{"formula": "Ag6SnSb", "sg": "Pmm2", "case": "+3% biaxial strain in the (001) plane", "xc": "DFT (PBEsol)", "D(E) averaged from about 0.2 eV below to about 0.2 eV above EF [states/eV per atom]": 0.261, "average in-plane normal stress (+ tensile, − compressive) [GPa]": 3.033}
{"formula": "BaCaHf2O6", "sg": "P4/mmm", "xc": "DFT (PBEsol)", "ρ [g/cm3]": 7.513, "average nearest-neighbor distance [Å]": 2.214, "cell length a [Å]": 4.115, "average distance from the Hf site to its 6 nearest neighbors [Å]": 2.058}